DFT results

Formula; Symmetry; Functional; Result
NaAg3ZrTe4; P-43m; LDA; "mean electronic dielectric constant ε_∞ 6.764; direction-averaged n(0) 2.601; extraordinary minus ordinary refractive index 0.000"
orthorhombic TiMg; #67; HSE06; theoretical bandgap energy 0.00 eV